First-principles data

With r2SCAN on HSE06 geometries, we obtain for the lithium-lithium pair (Li_Ga–Li_i) in β-Ga2O3 (charge 0, spin 1/2, on the Ga site with 4 O at a mean 1.84 Å, about C1 symmetry, nucleus: Ga with 4 O at 1.82 to 1.87 Å, 3.26 Å from the atom with the most spin) (remark: a lower, rearranged state exists; the sign means little, as η is near 1) a ⁶⁹Ga quadrupole coupling constant of 15.7 MHz.
Calculations on the fluorine-iron pair (FN–FeGa) in hexagonal GaN (charge +2, spin 5/2, about Cs symmetry, nucleus: Ga with 4 N at 1.93 to 1.96 Å, 3.2 Å from the atom with the most spin, mean of 2 alike, the lower in isotropic coupling's size of 2 such) with DD-PBE0 on HSE06 geometries yield a ⁶⁹Ga quadrupole coupling constant of -9.10 MHz and a Voronoi atomic spin population ρ of 0.012 electrons.